First-principles data

Formula	System	Method	Remark	Result
addition channel of the gas-phase MoO2Br2 + NH3 reaction leading to MoO(NH2)(OH)Br2	-	transition-state theory with Eckart tunneling on PW6B95-D3(BJ)//ωB97X-D3(BJ)	not checked against measurements; may be far slower at low pressure	log10 k_HPL at 100 °C (k in cm³/molecule/s) -27.4; log10 k_HPL at 200 °C (k in cm³/molecule/s) -24.5; log10 k_HPL at 300 °C (k in cm³/molecule/s) -22.6; log10 k_HPL at 400 °C (k in cm³/molecule/s) -21.2
the gas-phase ligand exchange Cu(acac)2 + AlH3 → CuH(acac) + AlH2(acac)	acac: acetylacetonate	transition-state theory with Eckart tunneling on PW6B95-D3(BJ)//ωB97X-D3(BJ)	not checked against measurements; in ωB97M-V at 300 °C it's limited by collisions, so only an upper bound; a far lower saddle may exist; overstated, as the saddle lies below the reactants	log10 k_HPL at 100 °C (k in cm³/molecule/s) -9.4; log10 k_HPL at 200 °C (k in cm³/molecule/s) -9.3; log10 k_HPL at 300 °C (k in cm³/molecule/s) -9.3; log10 k_HPL at 400 °C (k in cm³/molecule/s) -9.2
gas-phase reaction MoOF4 + HOSiH2OSiH2OH → Mo(OSiH2OSiH2OH)(OH)F4	path: proton relay through the neighboring OH; second reactant: a molecular model of a pair of neighbouring silanols; surface modeled: silica	transition-state theory with Eckart tunneling on r²SCAN-D4//ωB97X-D3(BJ)	not checked against measurements; the direct proton transfer may be lower	log10 k_HPL at 100 °C (k in cm³/molecule/s) -21.2; log10 k_HPL at 200 °C (k in cm³/molecule/s) -20.2; log10 k_HPL at 300 °C (k in cm³/molecule/s) -19.6; log10 k_HPL at 400 °C (k in cm³/molecule/s) -19.1
gas-phase reaction Ru(dmbd)(CO)2 + Si(NH2)(OSiH3)3 → RuH(NHSi(OSiH3)3)(dmbd)(CO)2	second reactant: a molecular model of an amino group on oxide; surface modeled: silicon oxynitride; dmbd: 2,3-dimethylbutadiene	transition-state theory with Eckart tunneling on PBE0-D3(BJ)//ωB97X-D3(BJ)	not checked against measurements	log10 k_HPL at 100 °C (k in cm³/molecule/s) -26.3; log10 k_HPL at 200 °C (k in cm³/molecule/s) -24.6; log10 k_HPL at 300 °C (k in cm³/molecule/s) -23.4; log10 k_HPL at 400 °C (k in cm³/molecule/s) -22.6
the gas-phase reaction HfCl4 + SiH3OSiOSiH3 → Hf(SiCl(OSiH3)2)Cl3	second reactant: a molecular model of a twofold Si, which is a silylene; surface modeled: silica	transition-state theory with Eckart tunneling on r²SCAN-D4//ωB97X-D3(BJ)	not checked against measurements; overstated, as the saddle lies below the reactants	log10 k_HPL at 100 °C (k in cm³/molecule/s) -9.7; log10 k_HPL at 200 °C (k in cm³/molecule/s) -10.2; log10 k_HPL at 300 °C (k in cm³/molecule/s) -11.1; log10 k_HPL at 400 °C (k in cm³/molecule/s) -11.7
the gas-phase reaction Al(CH3CH(CH3)O)(CH3)2 + Si(NH2)(OSiH3)3 → Al(CH3)2(NH2) + Si(OSiH3)3(OCH(CH3)2)	second reactant: a molecular model of an amino group on oxide; surface modeled: silicon oxynitride	transition-state theory with Eckart tunneling on r²SCAN-D4//ωB97X-D3(BJ)	not checked against measurements; overstated, as the saddle lies below the reactants	log10 k_HPL at 100 °C (k in cm³/molecule/s) -10.2; log10 k_HPL at 200 °C (k in cm³/molecule/s) -10.4; log10 k_HPL at 300 °C (k in cm³/molecule/s) -11.2; log10 k_HPL at 400 °C (k in cm³/molecule/s) -12.2
insertion WF6(g) + SiF2(g) → W(SiF3)F5(g)	-	transition-state theory with Eckart tunneling on r²SCAN-D4//ωB97X-D3(BJ) (ωB97X-V for some structures)	the same calculation in ωB97M-V missed its lab check on rates; may be far slower at low pressure	log10 k_HPL at 100 °C (k in cm³/molecule/s) -19.7; log10 k_HPL at 200 °C (k in cm³/molecule/s) -18.4; log10 k_HPL at 300 °C (k in cm³/molecule/s) -17.6; log10 k_HPL at 400 °C (k in cm³/molecule/s) -17.0
Al(CH3)2Cl + SiH2Cl2 → AlH(CH3)Cl + SiHCl2CH3 (gas-phase ligand exchange)	-	transition-state theory with Eckart tunneling on ωB97M-V//ωB97X-D3(BJ)	not checked against measurements	log10 k_HPL at 100 °C (k in cm³/molecule/s) -27.7; log10 k_HPL at 200 °C (k in cm³/molecule/s) -25.1; log10 k_HPL at 300 °C (k in cm³/molecule/s) -23.5; log10 k_HPL at 400 °C (k in cm³/molecule/s) -22.3
the gas-phase oxidative addition Ru(tmm)(CO)2 + N2H4 → Ru(NH2)2(tmm)(CO)2	tmm: trimethylenemethane	transition-state theory with Eckart tunneling on r²SCAN-D4//ωB97X-D3(BJ)	the same calculation in ωB97M-V missed its lab check on rates; spin-contaminated; needs a change of spin, so may be far slower; may be far slower at low pressure; the pair may be trapped as a complex	common logarithm of the limiting high-pressure second-order rate constant in cm³/(molecule·s) at 100 °C via the singlet pathway -33.4; common logarithm of the limiting high-pressure second-order rate constant in cm³/(molecule·s) at 200 °C via the singlet pathway -29.4; common logarithm of the limiting high-pressure second-order rate constant in cm³/(molecule·s) at 300 °C via the singlet pathway -26.7; common logarithm of the limiting high-pressure second-order rate constant in cm³/(molecule·s) at 400 °C via the singlet pathway -24.8
formation of [Ir(SiH3)2(acac)(CO)2] by gas-phase oxidative addition of Si2H6 to [Ir(acac)(CO)2]	acac: acetylacetonate	transition-state theory with Eckart tunneling on PBE0-D3(BJ)//ωB97X-D3(BJ)	the same calculation in ωB97M-V missed its lab check on rates; may be far slower at low pressure	log10 k_HPL at 100 °C (k in cm³/molecule/s) -25.0; log10 k_HPL at 200 °C (k in cm³/molecule/s) -22.8; log10 k_HPL at 300 °C (k in cm³/molecule/s) -21.4; log10 k_HPL at 400 °C (k in cm³/molecule/s) -20.3
the gas-phase reaction WF6 + Si(OH)(CH3)(OSiH3)2 → W(OSi(CH3)(OSiH3)2)F5 + HF	second reactant: a molecular model of a silanol beside a methyl; surface modeled: a low-k organosilicate	transition-state theory with Eckart tunneling on r²SCAN-D4//ωB97X-D3(BJ)	not checked against measurements	log10 k_HPL at 100 °C (k in cm³/molecule/s) -22.2; log10 k_HPL at 200 °C (k in cm³/molecule/s) -20.9; log10 k_HPL at 300 °C (k in cm³/molecule/s) -20.1; log10 k_HPL at 400 °C (k in cm³/molecule/s) -19.5
gas-phase proton-transfer reaction TaF5 + HCOOH → Ta(HCOO)F4 + HF	-	transition-state theory with Eckart tunneling on ωB97M-V//ωB97X-D3(BJ)	this method missed its lab check on rates; overstated, as the saddle lies below the reactants	log10 k_HPL at 100 °C (k in cm³/molecule/s) -13.5; log10 k_HPL at 200 °C (k in cm³/molecule/s) -13.8; log10 k_HPL at 300 °C (k in cm³/molecule/s) -13.9; log10 k_HPL at 400 °C (k in cm³/molecule/s) -13.9
gas-phase abstraction Co(tmeda)Cl2 + H → Co(CH3N(CH3)CH2CHN(CH3)CH3)Cl2 + H2	tmeda: tetramethylethylenediamine	transition-state theory with Eckart tunneling on ωB97M-V//ωB97X-D3(BJ)	not checked against measurements; spin-contaminated; part of the path wasn't followed, so the barrier may be higher	log10 k_HPL at 100 °C (k in cm³/molecule/s) -16.7; log10 k_HPL at 200 °C (k in cm³/molecule/s) -15.5; log10 k_HPL at 300 °C (k in cm³/molecule/s) -14.6; log10 k_HPL at 400 °C (k in cm³/molecule/s) -14.0
MoO2Br2 + SiCl4 → MoO2BrCl + SiBrCl3 (gas-phase ligand exchange)	-	transition-state theory with Eckart tunneling on r²SCAN-D4//ωB97X-D3(BJ)	not checked against measurements	log10 k_HPL at 100 °C (k in cm³/molecule/s) -33.7; log10 k_HPL at 200 °C (k in cm³/molecule/s) -29.8; log10 k_HPL at 300 °C (k in cm³/molecule/s) -27.2; log10 k_HPL at 400 °C (k in cm³/molecule/s) -25.3
gas-phase reaction Ru(C2H5)Cp(CO)2 + cyclo[NHSiH2NHSiH2] → Ru(NHSiH2NHSiH2CH2CH3)Cp(CO)2	second reactant: a molecular model of a silazane ring of two Si; surface modeled: silicon nitride	transition-state theory with Eckart tunneling on ωB97M-V//ωB97X-D3(BJ)	not checked against measurements; a structure keeps a stray imaginary mode	log10 k_HPL at 100 °C (k in cm³/molecule/s) -46.1; log10 k_HPL at 200 °C (k in cm³/molecule/s) -39.7; log10 k_HPL at 300 °C (k in cm³/molecule/s) -35.6; log10 k_HPL at 400 °C (k in cm³/molecule/s) -32.6
BBr3 + Al(CH3)3 → BBr2CH3 + Al(CH3)2Br (gas-phase ligand exchange)	-	transition-state theory with Eckart tunneling on ωB97M-V//ωB97X-D3(BJ)	not checked against measurements; overstated, as the saddle lies below the reactants	log10 k_HPL at 100 °C (k in cm³/molecule/s) -15.7; log10 k_HPL at 200 °C (k in cm³/molecule/s) -15.5; log10 k_HPL at 300 °C (k in cm³/molecule/s) -15.3; log10 k_HPL at 400 °C (k in cm³/molecule/s) -15.1